DFT results

Ca6PtI10 (P-1), (0 1 0)-oriented surface; r2SCAN; adsorption energy of whole H2 in r2SCAN -0.13 eV
Mg2PN3 (Cc), (0 1 0)-oriented surface; r2SCAN; adsorption energy of whole H2 in r2SCAN -0.17 eV
Hf2TiO6 (Pbcn), (3 1 1)-oriented surface; r2SCAN; adsorption energy of whole H2 in r2SCAN -0.26 eV
NiZnAs (F-43m), (2 1 0)-oriented surface; r2SCAN; adsorption energy of whole H2 in r2SCAN -0.29 eV
YbAgGa2 (Pnma), (2 1 0)-oriented surface; r2SCAN; adsorption energy of whole H2 in r2SCAN -0.18 eV
RuNbO4 (P21/c), (10-3) surface; r2SCAN; adsorption energy of whole H2 in r2SCAN -0.58 eV
Mg3Pd20Si6 (Fm-3m), (1 1 1)-oriented surface; r2SCAN; adsorption energy of whole H2 in r2SCAN -0.32 eV
Mg8TiHg7 (Pmm2), (114) surface; r2SCAN; adsorption energy of whole H2 in r2SCAN -0.37 eV